Computed values

compound  symmetry  case  method  result
PtSc<sub>6</sub>Se<sub>2</sub>(10-10) surface  P-62m  19.4-Å-thick slab  DFT (PBEsol)  surface formation energy 0.86 J m-2
VSn2S4Se2  C2/m  -  r2SCAN+D3(BJ)  E<sub>f</sub> -0.62 eV per atom